| Crystal | Case | Functional | Remark | Layer adsorption energy per O atom, referenced to H2O(g) minus H2(g), exothermic negative [eV] |
|---|---|---|---|---|
| layer of atomic O on the Si/Ti-terminated C54-TiSi2(131) surface | axes a < b < c, 9.5 O atoms/nm² | RPBE on rescaled rev-vdW-DF2 geometries | the same calculation in rev-vdW-DF2 missed its lab check on pure metals | -1.18 |
| a layer of atomic O on the Cu(111) surface | 9.9 O atoms/nm² | rev-vdW-DF2 | this method missed its lab check on pure metals; the layer reconstructs the surface, and other reconstructions may be lower; metastable, as a structure with a displaced host atom lies over 1 eV lower | 1.24 |